Q: What does DFT-PBEsol give for LuYO3 (space group P3m1, trigonal) (+2% biaxial strain in the (0001) plane, other dimensions held) (remark: doubtful)?
A: The longest Lu–X distance (X = first-shell neighbor) is 2.189 angstrom.